Q: What does ωB97M-V/C-PCM//B3LYP-D4 give for the aqueous cleavage of the Si-O bond of Si(OH)3-OC2H5 (a cluster model of deposited SiO2) by water (3 additional explicit water molecules, pure water, associative mechanism) (remark: this method missed its lab check; the change with temperature is unreliable)?
A: The log₁₀(k_TST/s⁻¹) per bond (pure H₂O, 80 °C) is -3.9 and the log₁₀(k_TST/s⁻¹) per bond (pure H₂O, 160 °C) is -2.7.

Q: What does LC-ωPBE-D3(BJ)/SMD//B3LYP-D4 give for the Si-H bond of Si(OH)3-H broken by aqueous HF2⁻ in the presence of NH4⁺ (associative route in 1 M pre-associated etchant with 3 extra explicit solvent waters) (remark: this method missed its lab check; the change with temperature is unreliable)?
A: The log10 of the Eyring rate constant per bond (s⁻¹) at 80 °C and 1 M preassociated etchant is 1.3.

Task: estimate the ωB97M-V/C-PCM//B3LYP-D4 result for the aqueous cleavage of the Al-O bond of [Al(OH)3-OSi(OH)3]⁻ (a cluster model of a silicate of Al) by water (model with 3 extra explicit waters, bond hydrolysis in pure water) (remark: this method missed its lab check; the change with temperature is unreliable; the metal has fewer neighbors than in many solids, so may react far more easily than its film; the metal may hold too few waters; ωB97M-V's barriers on metals are below measured ones; forms with a further bridge, which can be much lower, were left out).
Answer: log₁₀(k_TST/s⁻¹) per bond (pure H₂O, 80 °C) 4.0 and log₁₀(k_TST/s⁻¹) per bond (pure H₂O, 160 °C) 3.9

Q: What does ωB97M-V/C-PCM//B3LYP-D4 give for F⁻-induced Si–Si bond scission in the silicon model cluster SiH(SiH3)2–SiH3 in water (4 additional explicit H₂O, etchant at 1 mol L⁻¹, associative reaction path) (remark: this method missed its lab check; the change with temperature is unreliable)?
A: The log₁₀(k_TST/s⁻¹) per bond (80 °C, [etchant] = 1 M) is -3.8.

Task: estimate the LC-ωPBE-D3(BJ)/SMD//B3LYP-D4 result for the aqueous oxidation of the Si-Ge bond of Si(OH)3-GeH3 (a cluster model of SiGe) by H2O2 with NH3 (3 further explicit waters, etchant at 1 mol/L, its parts already together, multistep oxidation) (remark: this method missed its lab check; the change with temperature is unreliable; ωB97M-V's barriers for Ge and SiGe are far above those from measured etch rates).
Answer: log10 of the Eyring rate constant per bond (s⁻¹) at 80 °C and 1 M preassociated etchant -0.9

Q: What does ωB97M-V/C-PCM//B3LYP-D4 give for Si–Si scission by aqueous NH4⁺/HF2⁻ in Si(SiH3)2F-SiH3 (Si cluster model) (associative route in 1 M pre-associated etchant with 3 extra explicit solvent waters) (remark: this method missed its lab check; the change with temperature is unreliable)?
A: The log10 of the Eyring rate constant per bond (s⁻¹) at 80 °C and 1 M preassociated etchant is -2.9.

Q: What does PBE0-D3(BJ)/SMD//B3LYP-D4 give for the aqueous cleavage of the Si-H bond of Si(OSiH3)2(SiH3)-H (a cluster model of silicon's native oxide) by NH2O⁻ (3 further explicit waters, etchant at 1 mol/L, associative path) (remark: this method missed its lab check; the change with temperature is unreliable)?
A: The log₁₀(k_TST/s⁻¹) per bond (80 °C, [etchant] = 1 M) is 5.9.

Q: What does PBE0-D3(BJ)/SMD//B3LYP-D4 give for the aqueous oxidation of the Si-As bond of SiF3-AsH2 (a cluster model of arsenic-doped silicon) by HO2⁻ (1 M etchant, +3 explicit H2O, multi-step oxidation) (remark: this method missed its lab check; the change with temperature is unreliable)?
A: The log₁₀(k_TST/s⁻¹) per bond (80 °C, [etchant] = 1 M) is 7.9.

Q: What does LC-ωPBE-D3(BJ)/SMD//B3LYP-D4 give for the aqueous Sc(OH)2(H2O)-OSc(OH)2(H2O) + HCl reaction (Sc–O cleavage, Sc2O3 cluster model) (microsolvated by 3 additional H2O, c(preassociated etchant) = 1 mol/L, entering ligand first adds to the metal center) (remark: this method missed its lab check; the change with temperature is unreliable; the metal has fewer neighbors than in many solids, so may react far more easily than its film; the metal may hold too few waters; ωB97M-V's barriers on metals are below measured ones; forms with a further bridge, which can be much lower, were left out)?
A: The log10 of the Eyring rate constant per bond (s⁻¹) at 80 °C and 1 M preassociated etchant is 6.2.

Task: estimate the ωB97M-V/C-PCM//B3LYP-D4 result for the aqueous oxidation of the Si-Si bond of SiF3-Si(OH)3 (a cluster model of silicon) by peracetic acid (3 further explicit waters, etchant at 1 mol/L, multistep oxidation) (remark: this method missed its lab check; the change with temperature is unreliable).
Answer: log₁₀(k_TST/s⁻¹) per bond (80 °C, [etchant] = 1 M) 4.5

Q: What does r2SCAN-D4/SMD//B3LYP-D4 give for Si–O bond cleavage in SiF3-OSiH3 (a cluster model of SiO2) by OH⁻ in aqueous solution (no explicit water beyond the model, etchant concentration 1 mol·L⁻¹, associative mechanism) (remark: this method missed its lab check; the change with temperature is unreliable; with so few waters the barrier may be far off)?
A: The log₁₀(k_TST/s⁻¹) per bond (80 °C, [etchant] = 1 M) is 0.3.

Q: What does LC-ωPBE-D3(BJ)/SMD//B3LYP-D4 give for the aqueous oxidation of the Si-H bond of Si-H on the dimer of a nine-atom cage cut from Si(100) and capped with H (a cluster model of silicon) by ClO⁻ (3 further explicit waters, etchant at 1 mol/L, multistep oxidation) (remark: this method missed its lab check; the change with temperature is unreliable; only the oxidant's O transfer was searched, and its Cl transfer may be much faster)?
A: The log₁₀(k_TST/s⁻¹) per bond (80 °C, [etchant] = 1 M) is -5.8.